DFT results

Calculations on W3Ta(1 1 0) surface in Fm-3m (top layer W3Ta, then W3Ta) with r2SCAN meta-GGA yield a surface formation energy of 3.38 J/m2. Calculations on SnCa2SrTe4(1 1 1) surface in P2/m (top layer SnCa2SrTe4, then SnCa2SrTe4) with r2SCAN+rVV10 yield a surface formation energy of 0.41 J/m2. With r2SCAN meta-GGA, we obtain for Tb4N2Se3(3 1 -2) surface in C2/m (top layer N, then Tb4Se3) a surface formation energy of 0.70 J/m2. With r2SCAN meta-GGA, we obtain for the (001) surface of Ca2MgNi2 in Immm (ending in Ca over MgNi2) a surface formation energy of 0.76 J/m2. With r2SCAN+rVV10, we obtain for PdBa8O2(0 1 0) surface in C2/m (top layer 2 Ba, then Ba4PdO2) a surface formation energy of 0.32 J/m2. Calculations on AlBiS3(1 0 -2) surface in P2_1/c (top layer S, then Bi) with r2SCAN+rVV10 yield a surface formation energy of 0.27 J/m2. With r2SCAN meta-GGA, we obtain for RuMn2V3(0 0 1) surface in P4/mmm (top layer a half layer of Ru, then V) a surface formation energy of 3.00 J/m2. With r2SCAN meta-GGA, we obtain for BeCu2SiSe4(0 0 1) surface in I-42m (top layer a half layer of Cu, then 2 Se) a surface formation energy of 0.51 J/m2. With r2SCAN meta-GGA, we obtain for CuLaOSe(0 0 1) surface in P4/nmm (top layer a half layer of Cu, then Se) a surface formation energy of 0.73 J/m2. With r2SCAN meta-GGA, we obtain for CuErSrS3(0 0 1) surface in Cmcm (top layer a half layer of SrCuS, then S) a surface formation energy of 0.71 J/m2. Calculations on A15 CoV3(1 0 0) surface (top layer a half layer of V, then V2Co) with r2SCAN meta-GGA yield a surface formation energy of 3.25 J/m2. Calculations on Ca2BaSb2(10-10) surface in P-3m1 (top layer a half layer of Ba, then CaSb) with r2SCAN+rVV10 yield a surface formation energy of 0.77 J/m2. Calculations on TiCaF6(1 1 1) surface in Fm-3m (top layer a half layer of Ca, then 3 F) with r2SCAN meta-GGA yield a surface formation energy of 0.42 J/m2. Calculations on SnPdBa(0 1 0) surface in P2_1/c (top layer Pd, then BaSn) with r2SCAN meta-GGA yield a surface formation energy of 0.77 J/m2. Calculations on the (11-20) surface of CsBrF6 in R-3 (ending in F over F and F) with r2SCAN meta-GGA yield a surface formation energy of 0.09 J/m2. Calculations on LaP3O9(1 1 0) surface in C222_1 (top layer LaO, then 2 O) with r2SCAN meta-GGA yield a surface formation energy of 0.57 J/m2. Calculations on Fe2Si(10-10) surface in P-62m (top layer Fe, then Si, Fe and Fe2Si) with r2SCAN meta-GGA yield a surface formation energy of 2.25 J/m2. With r2SCAN+U, we obtain for the (10-11) surface of CoTiO3 in R-3 (ending in O over Co) a surface formation energy of 1.38 J/m2. With r2SCAN meta-GGA, we obtain for CoMg2Y(0 1 0) surface in P-1 (top layer Y, then MgCo) a surface formation energy of 1.01 J/m2. With r2SCAN+U, we obtain for the (101) surface of SrV3O8 in C2/m (ending in 2 O over 2 O and V) a surface formation energy of 0.46 J/m2. With r2SCAN+U, we obtain for MnMg4O5(3 1 -2) surface in C2/m (top layer MnMg4O5, then MnMg4O5) a surface formation energy of 1.00 J/m2. With r2SCAN meta-GGA, we obtain for Pt2CuS4(0 0 1) surface in P2/m (top layer a half layer of Pt, then Cu) a surface formation energy of 0.72 J/m2. Calculations on La6SiP4(1 0 0) surface in Cmcm (top layer La6SiP4, then La6SiP4) with r2SCAN+rVV10 yield a surface formation energy of 1.36 J/m2. With r2SCAN meta-GGA, we obtain for D019 Co3Mo(10-11) surface (top layer 2 Co, then MoCo) a surface formation energy of 2.95 J/m2.